Q: What does DFT-PBEsol give for hexagonal Fe2SbTe (space group P-6m2, no. 187) (remark: without LO-TO splitting)?
A: The top zone-centre optical mode is 237 cm-1.

Task: estimate the DFT-PBEsol result for tetragonal Sr2Zr2Ni3O8 (space group I4/mmm, no. 139).
Answer: DOS near E_F (about ±0.4 eV) 0.508 states/eV per atom

Task: estimate the AM05 result for wurtzite aluminum antimonide (biaxially strained by -0.5% in the (11-20) plane).
Answer: hole conductivity effective mass (directional harmonic mean) 0.222 m₀, ΔE vs. the undeformed cell 0.508 meV/atom and direction-averaged in-plane stress σ_ip (positive for tension) -0.555 GPa
Experiment gives unstrained AlSb (F-43m) a hole mass of 0.4 m_e (mean value).

Task: estimate the PBE+U result for KMn3F7 (space group Imma).
Answer: theoretical gap between occupied and unoccupied bands at the sampled k-points (may overestimate the band gap, reported as 0 below 0.1 eV) 2.80 eV

Task: estimate the DFT-PBE result for a two-dimensional crystal of germanium diiodide.
Answer: mean 2D Young's modulus 23.55 N/m

Task: estimate the DFT-r2SCAN result for monoclinic W2MoSi6 (space group C2/m, no. 12) (biaxially strained by +0.5% in the (010) plane).
Answer: softest optical mode frequency at q = 0 (negative if unstable) 130.5 cm-1

Q: What does PET-MAD-S 1.6 (machine-learned potential) give for CsKPtCl3Br3 (space group R3m) (on the lattice of CsRbPtCl3Br3)?
A: The VRH shear modulus G is 5.79 GPa, the Hill Young's modulus E_H is 14.67 GPa, the c11 is 18.26 GPa, the c12 is 6.11 GPa, the c13 is 6.33 GPa and the c33 is 20.70 GPa.

Q: What does PET-OMat-S (machine-learned potential) give for Ba2ZrTiO6 (space group P4/mmm) (+1.5% biaxial strain in the (001) plane)?
A: The ΔE vs. the undeformed cell is 5.882 meV/atom and the direction-averaged in-plane stress σ_ip (positive for tension) is 4.337 GPa.